Simulation summary

vdW-DF3-opt1 gives a neutral interstitial copper atom in AlAs6In5 in R3, #146 (supercell size: 24 atoms, reference: pure elements) (remark: doubtful: it includes the strain energy of another functional's geometry) a formation enthalpy of 1.54 eV. PET-MAD-S 1.6 (machine-learned potential) predicts that neutral antisite scandium on the platinum sublattice (site 2 of 2) in GaPt4Sc5 in P4/mmm, #123 (supercell size: 40 atoms, reference: pure elements) has a formation enthalpy of 2.53 eV. DFT-HSE06 predicts that a neutral V vacancy (14-fold site) in V5B2Ge in I4/mcm (32-atom cell, from the pure elements) (remark: doubtful: it includes the strain energy of another functional's geometry) has a formation enthalpy of 3.93 eV. PET-OMat-S (machine-learned potential) gives the neutral magnesium vacancy in NiAs-type magnesium selenide in P6_3/mmc, #194 (Se-rich case, periodic cell with 36 atoms) a formation enthalpy of 0.98 eV. PET-OMat-S+D3(BJ) (machine-learned potential) predicts that a neutral H vacancy (site 1 of 2) in N2H3I3 in P21/m (32-atom cell, from the pure elements) has a formation enthalpy of 2.00 eV. DFT-PBEsol predicts that the neutral cobalt vacancy in Co4Fe3Pt in I4/mmm, #139 (supercell size: 32 atoms, reference: pure elements) has a formation enthalpy of 1.41 eV. DFT-PBEsol gives the neutral gold vacancy in AuPt6Rh in P4/mmm, #123 (supercell size: 32 atoms, reference: pure elements) a formation enthalpy of 0.88 eV. DFT-PBEsol gives a neutral Ge vacancy in Rh2CuGe in Fm-3m (32-atom cell, from the pure elements) (remark: doubtful) a formation enthalpy of 3.74 eV. DFT-r2SCAN gives a neutral Ga vacancy in Sc4RhZnGa2 in R-3m (32-atom cell, from the pure elements) a formation enthalpy of 1.91 eV. SOGGA predicts that a neutral Cu vacancy (site 1 of 2) in YCuAl2 in C2/m (36-atom cell, from the pure elements) (remark: doubtful: it includes the strain energy of another functional's geometry) has a formation enthalpy of 1.90 eV. DFT-HSE06 predicts that a neutral Ta-on-Te antisite (site 2 of 3) in TaW3S5Te3 in Pm (24-atom cell, from the pure elements) (remark: doubtful: it includes the strain energy of another functional's geometry) has a formation enthalpy of 2.69 eV. DFT-PBEsol gives a neutral Ga vacancy (site 2 of 5) in Ga5NPAs3 in Cm (30-atom cell, from the pure elements) a formation enthalpy of 3.33 eV.